Computed values

compound, symmetry, theory, energy of mixing from AlBNAs and AlBNSb in the P-6m2 structure [meV/atom]
Al₂AsB₂N₂Sb, Pmm2, PBE+D3(BJ), -0.506